With rev-vdW-DF2, we obtain for GaGeRu₄Zn₂ (space group P4/mmm) a DOS near E_F (about ±0.4 eV) of 1.008 states/eV per atom.
With mTASK, we obtain for Co₃Nb₄Ni₅ (space group Amm2) a DOS near E_F (about ±0.4 eV) of 0.906 states/eV per atom, a spin polarisation in the vicinity of the Fermi level of -20.08 % and a maximum local spin moment of 1.828 μ_B.
Calculations on Al₃Ti₄ (space group P6₃/m) with DFT-r2SCAN yield a DOS near E_F (about ±0.4 eV) of 0.669 states/eV per atom.
Calculations on Ni₂PdPt (space group R3̄m) with DFT-r2SCAN yield a DOS near E_F (about ±0.4 eV) of 1.052 states/eV per atom, a spin polarisation in the vicinity of the Fermi level of -43.52 % and a maximum local spin moment of 0.982 μ_B.